First-principles data

| Crystal | Symmetry | Case | Method | Remark | Result |
|---|---|---|---|---|---|
| cobalt zinc silicide Co₂ZnSi | No. 123 | (110) face, film thickness 15.2 Å | r2SCAN+rVV10 | - | vacuum work function 4.98 eV |
| niobium molybdenum oxide NbMoO₄ | No. 119 | - | rMS-RPBEl | doubtful: it includes the strain energy of another functional's geometry | E_f -1.96 eV per atom |
| In2Ga2STe3 | R3m | - | GGA-PBEsol | - | elastic stiffness constant C33 64.80 GPa; elastic stiffness constant C44 23.05 GPa; VRH Poisson's ratio 0.318; aggregate compressional wave velocity V_P 3.441 km s⁻¹; transverse elastic wave velocity in the polycrystal 1.779 km s⁻¹; Debye temperature derived from elastic moduli 202.8 K |
| sodium cobalt tin oxide Na₂CoSnO₄ | No. 10 | - | r2SCAN+rVV10 | - | largest single-site spin moment (m_max) 2.631 μB |
| Y₂SiSe (101̄0) surface | No. 166 | film thickness 3.5 Å | GGA-PBEsol | - | vacuum work function 4.14 eV |
| CaY₂Pd intermetallic | No. 123 | (110) face, film thickness 10.0 Å | r²SCAN | - | surface energy 0.79 J m⁻² |
| ScZnGa5 | P4/mmm | neutral Ga-on-Zn antisite, 28-atom cell, from the pure elements | HSE | doubtful: it includes the strain energy of another functional's geometry | energy of formation 0.46 eV |
| gold silver antimonide Au₄Ag₇Sb | No. 12 | neutral Ag self-interstitial (Agᵢ), periodic cell with 36 atoms | GGA-PBEsol | - | D(E) averaged from about 0.4 eV below to about 0.4 eV above E_F 0.263 states/eV per atom |
| GaAl₃N₃P | No. 8 | Mg atom occupying an Al lattice site (MgAl) (site 4 of 6), 1-in-18 replacement | r²SCAN | - | unit-cell edge length a 5.653 Å; b-axis length 3.264 Å; unit-cell edge length c 22.04 Å; average nearest-neighbor distance at the 4-coordinate dopant site 2.102 Å; relative change in volume per atom 0.762 % |
| In₅GaAs₄Sb₂ | No. 156 | Ge atom occupying an As lattice site (GeAs) (site 1 of 4), 1-in-12 replacement | GGA-PBEsol | - | ΔE_sub 0.96 eV |
| Li2ZrF6 | P-31m | (11-20) surface, 5.0 Å film | r2SCAN+D3(BJ)-ATM | - | CBM depth below vacuum 2.03 eV |
| Zr₂Al₃ intermetallic | No. 43 | (100) face, film thickness 7.2 Å | DFT-LDA | - | D(E) averaged from about 0.2 eV below to about 0.2 eV above E_F 0.864 states/eV per atom |
| Ge5Si2C | Pm | neutral Ge-on-C antisite, 32-atom cell, from the pure elements | r2SCAN+rVV10+SOC | doubtful: it includes the strain energy of another functional's geometry | energy of formation -2.46 eV |
| VTe2 | R3m | - | DFT-LDA | - | net magnetic moment μ 0.19 μ_B/atom |
| barium zinc aluminum silicide BaZnAlSi₂ | No. 119 | - | MACE-MPA-0 (machine-learned potential) | doubtful: it relaxed to a cell whose proportions differ from the given one's by over 8% | E_f -0.27 eV per atom |
| HfZr6In | P4/mmm | neutral Hf interstitial, 32-atom cell, from the pure elements | PET-OMAD-S (machine-learned potential) | - | energy of formation 3.17 eV |